{"compound": "am-InGaZnO4", "system": "In atom (neighbours O at 2.15, 2.18, 2.18, 2.26 and 2.30 Å; H at 1.89 Å; nearest metal Ga at 3.02 Å; 1.89 Å from the defect) at interstitial H (charge -1; as H on metal; nearest metals In at 1.9 Å, In at 1.9 Å, Ga at 2.8 Å, Ga at 2.8 Å and Zn at 3.2 Å)", "method": "r²SCAN", "remark": "such values missed their lab check, which had only other elements; a learned potential made the glass; usually not the lowest form at this charge; includes a lasting rearrangement of the glass", "indium-115 quadrupolar coupling C_Q [MHz]": 112, "EFG tensor asymmetry": 0.03}
{"compound": "monoclinic ZrO2, space group P21/c, doped with barium (9.38% of cation sites) and containing 4.69% compensating oxygen vacancies", "system": "stress-free, one quasi-random Zr29Ba3O61 cell", "method": "r²SCAN", "remark": "not checked against measurements", "smallest of the three pseudocubic lattice parameters [Å]": 5.181, "intermediate pseudocubic lattice parameter [Å]": 5.303, "longest cell edge in the pseudocubic setting [Å]": 5.371}
{"compound": "Al4Ca", "space_group": "I4/mmm", "system": "V_Ca center", "method": "RPBE + dilute-defect thermodynamics with r2SCAN vibrations", "remark": "the same calculation in r2SCAN missed its lab check on diffusion in compounds", "base-10 logarithm of the equilibrium number of defects per lattice site at 400 °C in the stoichiometric compound": -6.4, "log₁₀ of the thermal-equilibrium defect concentration per lattice site at 400 °C for an 0.2 at.% Al excess": -4.2, "log₁₀ of the thermal-equilibrium defect concentration per lattice site at 400 °C for an 0.2 at.% Ca excess": -17.0}
{"compound": "N dangling bond bonded to two Si, close to the interface of Si3N4 on (001) Si", "system": "3.3 Å into the amorphous Si3N4 from interface 1, total charge 0, reaction: N-H + H′2 → N-H′ + HH′", "method": "r²SCAN", "remark": "one path at one site in one model; not checked against measurements", "IS energy vs. isolated neutral passivated site + H2(g) [eV]": 0.48, "ETS − [E(neutral passivated site) + E(H2, gas)] [eV]": 3.40, "relative energy of the final state (zero = neutral passivated site alone + H2 gas) [eV]": 0.19}
{"compound": "GaN (gallium nitride)", "system": "V_Ga-H_i associate, charge -1, spin 1/2, about C1 symmetry, nucleus: Ga with 4 N at 1.94 to 1.95 Å, 4.74 Å from the atom with the most spin", "method": "HSE", "remark": "rough, as it's sensitive to the k-mesh; the isotropic part lacks core polarization", "isotropic hyperfine parameter a(⁶⁹Ga) [MHz]": 5.24, "dipolar hyperfine coupling T(⁶⁹Ga) (A∥ = A_iso + 2T) [MHz]": 1.74}
{"compound": "Os2Al3-type Os2Al3(110) with a flat, clean surface", "system": "primitive surface cell", "method": "r²SCAN", "remark": "not checked against measurements", "fraction of electrons reflected into a different band": 0.40}
{"compound": "a parallel bilayer of H-MoTe2 in AbA BcB stacking", "system": "sites lettered from the bottom, anions in capitals, doped by two symmetric gates, carriers at 300 K, atoms held fixed", "method": "r2SCAN+rVV10", "remark": "not checked against measurements", "carrier fraction in layer 1 (counted from the bottom) at 0.3×10¹³ cm⁻² electron doping": 0.71, "carrier fraction in layer 2 (counted from the bottom) at 0.3×10¹³ cm⁻² electron doping": 0.29, "carrier fraction in layer 1 (counted from the bottom) at 1×10¹³ cm⁻² electron doping": 0.64, "carrier fraction in layer 2 (counted from the bottom) at 1×10¹³ cm⁻² electron doping": 0.36, "carrier fraction in layer 1 (counted from the bottom) at 3×10¹³ cm⁻² electron doping": 0.57, "carrier fraction in layer 2 (counted from the bottom) at 3×10¹³ cm⁻² electron doping": 0.43}
{"compound": "thermal ALD cycle Rh(CH2CHCH2)3/purge/O3/purge/H2/purge for Rh growth on Rh(211)", "system": "doses: 10 Pa for 2 s then 100 Pa for 10 s then 100 Pa for 10 s, with 5 s purges", "method": "a mean-field microkinetic model on r2SCAN+rVV10//rev-vdW-DF2 (worse than guessing on published processes)", "remark": "this model missed its lab check; every site acts as a step edge in the model; the precursor already loosens a ligand as it lands; the model has no sink for the precursor's carbon, so any that stays limits growth; no sign that the precursor is stable; the slab's lower magnetic state isn't used", "upper bound of the ALD temperature window, 50–400 °C scan [°C]": 400}
{"compound": "breakdown of CH3CH(CH3)NC(CH3)(O)NCH(CH3)CH3 already adsorbed on copper (111) into CH3CH(CH3)NC(CH3)O* and CH3CH(CH3)N*", "method": "r2SCAN+rVV10//rev-vdW-DF2", "remark": "the same calculation in rev-vdW-DF2 missed its lab check", "transition-state energy relative to the adsorbed reactant [eV]": 0.22}
{"compound": "CHNH_ads → CNH_ads + H_ads on aluminum-terminated Al3Ta(110)", "method": "RPBE//rev-vdW-DF2", "remark": "not checked against measurements", "ΔE_rxn (species adsorbed separately) [eV]": 1.18}
{"compound": "decomposition of adsorbed CH2C(C)CH to adsorbed CH2CC and adsorbed CH on Ru(0001) with 3.9 preadsorbed O atoms per nm²", "system": "1.02 nm² cell", "method": "harmonic transition-state theory on RPBE//rev-vdW-DF2", "200 °C forward rate constant, log10(k/s⁻¹)": 6.9, "300 °C forward rate constant, log10(k/s⁻¹)": 8.1, "400 °C forward rate constant, log10(k/s⁻¹)": 9.0, "log10 of the reverse rate constant in s⁻¹ at 300 °C, per site at unit coverages": 4.7}
{"compound": "amorphous multicomponent oxide with In, Ga and Zn cations in a mole ratio of 4:1:1", "system": "O atom (bonded to 2 In and 1 Ga; 3.70 Å from the defect) at an O vacancy holding one H (charge -1; as H on metal; the missing O was bonded to 4 In; nearest metals In at 1.8 Å, In at 2.0 Å, In at 2.6 Å, In at 2.8 Å and In at 3.4 Å)", "method": "r²SCAN", "remark": "such values missed their lab check; a learned potential made the glass; it may ionize in a larger cell; metals trap two of the electrons, and in HSE06 such forms are almost never as stable as charge +1", "¹⁷O quadrupolar coupling constant C_Q [MHz]": 5.02, "EFG tensor asymmetry": 0.26}
{"compound": "ZrCo3B2", "space_group": "P6/mmm", "method": "GGA-PBEsol", "remark": "not checked against measurements; the lattice has imaginary phonons at 295 K in one or more functionals", "total Fermi surface area, summed over both spins [Å⁻²]": 31.3, "Fermi velocity averaged over the Fermi surface [×10⁵ m/s]": 4.37, "N(EF) [states/(eV atom)]": 0.562}
{"compound": "adsorbed CH4 on the aluminum-terminated (001) surface of θ-phase CuAl2 already carrying 4.1 CH3 per square nanometer", "system": "1.46 nm² cell", "method": "optB88-vdW//rev-vdW-DF2", "remark": "the same calculation in rev-vdW-DF2 missed its lab check on clean surfaces; the surface itself rearranges", "ΔE_ads (negative for stable adsorption) [eV]": -0.26, "adsorption energy difference from the bare surface (positive if weaker) [eV]": -0.11}
{"compound": "α-Al2O3 (0001) (hydroxylated, bridging OH: 15.3 nm⁻²)", "system": "C atom (in a molecule with no bond to the surface; bonded to 3 H and C; one of 2 alike) of intact adsorbed iPrOH, coverage 0.73 per nm²", "method": "PBEsol ΔSCF on r2SCAN+rVV10 geometries", "BE(C 1s) relative to E_vac of the surface prior to adsorption (single-line experimental calibration) [eV]": 289.59}
{"compound": "Li2CuAs", "space_group": "P6_3/mmc", "system": "r2SCAN structure", "method": "LAK + Boltzmann transport with a constant mean free path", "remark": "not checked against measurements", "orbital magnetoresistance with the field perpendicular to the current (three-axis average, field × mean free path = 100 T nm) [%]": 4.2, "orbital magnetoresistance with the field perpendicular to the current (three-axis average, field × mean free path = 1000 T nm) [%]": 88, "relative resistivity change from orbital motion in a longitudinal magnetic field, averaged over three axes at Bℓ = 100 T nm [%]": 0.20, "relative resistivity change from orbital motion in a longitudinal magnetic field, averaged over three axes at Bℓ = 1000 T nm [%]": 3.5}
{"compound": "the gas-phase dissociation CoI(CO)⁻ → Co(CO)⁻ + I", "method": "ωB97M-V//ωB97X-D3(BJ)", "remark": "not checked against measurements; unsure, as CCSD(T) disagrees; spin-contaminated", "fragmentation energy at 0 K [eV]": 4.58}
{"compound": "gaseous MoO2Me", "system": "name: methyldioxomolybdenum", "method": "ωB97X-D3(BJ)", "centre-to-ligand Mo–O distance [Å]": 1.674, "Mo–C distance [Å]": 2.097, "∠C–Mo–O [°]": 112, "O–Mo–O angle [°]": 112}
{"compound": "adsorbed Se atom on suspended single-layer penta-PdSe2", "method": "rev-vdW-DF2", "remark": "depends on the cell's size; not checked against measurements", "energy of formation when neutral, from solid selenium [eV]": 0.67, "E_f (q = 0, Se-rich) [eV]": 0.67, "E_f (q = 0, Pd-rich) [eV]": 0.86}
{"compound": "reaction TaCp(CO)4(g) + Si2H6(g) → TaSi2(s) + 5/2 C2H4(g) + 4 CO(g) + 1/2 H2(g)", "method": "ωB97M-V with measured sublimation enthalpies and rev-vdW-DF2's formation energy of the solid", "remark": "this method missed its lab check", "enthalpy change of the reaction at 298 K [eV]": 0.07}
{"compound": "the reaction CH2CCH* → CH2* + CHC* on Si-terminated IrSi(011) (axes b < a < c)", "method": "rev-vdW-DF2", "C–C separation in the transition state of the bond undergoing scission [Å]": 1.93, "ν_imag of the transition state (magnitude, slab frozen) [1/cm]": 464, "net charge on the adsorbate at the saddle point (Bader partitioning) [e]": -1.42, "zero-point energy contribution to the forward activation barrier [eV]": -0.10}
{"compound": "Si (silicon)", "space_group": "Fd-3m", "system": "ordered alloy with titanium at a site fraction x = 1/16 on the silicon sublattice, neutral Si15Ti cell of symmetry F-43m, in shear on (111) along [11-2], other stresses relaxed", "method": "r²SCAN", "remark": "not checked against measurements; the structure may change to another form before the highest stress; the functionals may not fail in the same way; earlier instabilities weren't tested", "ideal shear strength τ_max (first peak of true stress vs. strain) [GPa]": 6.21, "engineering shear strain at peak shear stress [%]": 24.5, "relative change in ideal shear strength τ_max vs. the pure host [%]": -34.4}
{"compound": "the gas-phase dissociative electron attachment e⁻ + P(OMe)3 → P(OMe)2 + OCH3⁻", "method": "CCSD(T)//ωB97X-D3(BJ)", "remark": "not checked against measurements", "0 K thermochemical limit for the reaction [eV]": 2.48}
{"compound": "WF6 adsorbed on bare wurtzite-phase ZnO(10-10)", "system": "coverage 0.75 per nm², intact", "method": "r2SCAN+rVV10", "remark": "a bond of the surface opens", "Q_Bader(adsorbate), net [e]": -0.51, "E_vac(after adsorption) − E_vac(before adsorption) [eV]": 0.68}
{"compound": "HfO2 (amorphous, bare surface)", "system": "reaction [C4H9S]* + MoO2Cl2 → Cl* + [C4H9S]MoO2Cl at a full inhibitor layer of butanethiol (bound by BuSH → C4H9S* + H*; 0.8 per nm²), 1.19 nm² cell, gas at 10 Pa", "method": "transition-state theory on r2SCAN+rVV10", "remark": "not checked against measurements; an unconfirmed saddle; in the adsorbed product the ligand only bridges to the surface; one patch of a glass that a learned potential made; with estimated vibrations", "log10(r_net / s⁻¹) per site at 250 °C, competing reactions neglected": -0.7, "log10(r_net / s⁻¹) per site at 400 °C, competing reactions neglected": 2.7, "log10(r_net / s⁻¹) per site at 550 °C, competing reactions neglected": 4.0}
{"compound": "HfSiO4", "space_group": "I41/amd", "system": "Si on Hf's site, charge +2, spin 1, about C1 symmetry, nucleus: Si with 4 O at 1.60 to 1.72 Å, 1.72 Å from the atom with the most spin", "method": "HSE", "remark": "a lower, rearranged state exists; the isotropic part lacks core polarization", "smallest-magnitude principal value of the ²⁹Si hyperfine tensor [MHz]": 13.8, "²⁹Si principal hyperfine coupling constant (intermediate in magnitude) [MHz]": 14.8, "largest-magnitude principal value of the ²⁹Si hyperfine tensor [MHz]": 15.7}
{"compound": "tetragonal magnesium fluoride", "system": "N_i center", "method": "r²SCAN", "remark": "this charge state isn't settled", "nearest-neighbor N-F distance (charge state +2) [Å]": 1.40}
{"compound": "indium zinc oxide (amorphous, 1 In per 2 Zn)", "system": "In atom (neighbours O at 2.08, 2.08, 2.10 and 2.36 Å; H at 1.96 and 2.10 Å; nearest metal Zn at 2.96 Å; 1.91 Å from the defect) at an O vacancy holding two H (charge +1; as two H on metals; the missing O was bonded to 1 In and 3 Zn; nearest metals Zn at 1.7 Å, In at 1.9 Å, Zn at 2.2 Å, Zn at 2.7 Å and In at 3.2 Å)", "method": "LAK on r2SCAN geometries", "remark": "a learned potential made the glass; the isotropic part lacks core polarization; this form is never the stable one in HSE06", "isotropic ¹¹⁵In HFCC [MHz]": -175, "¹¹⁵In A-tensor principal value (smallest by absolute value) [MHz]": -158, "intermediate-magnitude principal value of the ¹¹⁵In hyperfine tensor [MHz]": -179, "¹¹⁵In A-tensor principal value (largest by absolute value) [MHz]": -189}
{"compound": "gas-phase reaction In(SH)3 → In(SH)2 + SH", "method": "PBE0-D3(BJ)", "remark": "not checked against measurements", "reaction enthalpy for bond cleavage at 298 K [kJ mol⁻¹]": 295.2, "ΔS(298 K, 1 bar) for the reaction [J/(mol K)]": 156}
{"compound": "Zr at the coincidence interface of Ru(0001) with β-Si3N4(0001)", "system": "one solute atom per 1.58 nm², matched at 25:3 surface cells, rotated by 30°, Si3N4 strained by 2.6% and 2.6%", "method": "r²SCAN", "remark": "not checked against measurements; an idealized interface, with no sites tried inside the Si3N4; includes a transfer of charge that parted faces wouldn't have", "free-surface segregation energy of a solute from a substitutional site in bulk Ru to the Si3N4 fracture surface (negative if bound) [eV]": -1.50}
{"compound": "single Ir atom on freestanding GaSe monolayer with one Se vacancy in the top Se layer", "system": "at the transition state for passing through", "method": "r2SCAN+rVV10", "remark": "the spin state depends on the k-mesh", "Hirshfeld spin moment of Ir [μ_B]": 1.49, "total spin moment M_tot [μ_B]": 3}
{"compound": "rutile SnO2", "space_group": "P42/mnm", "system": "interstitial As", "method": "HSE", "nearest-neighbor As-O distance (charge state +5) [Å]": 1.77}